Crystal & Space group & Theory & Mean energy of the filled tellurium 5s states measured from the Fermi level [eV] & Tellurium 5p occupation number per atom & Mean energy of the filled tellurium 5p states measured from the Fermi level [eV] \\
\hline
AgBiTe2 & R-3m & r²SCAN+rVV10 & -11.22 & 4.5 & -2.83 \\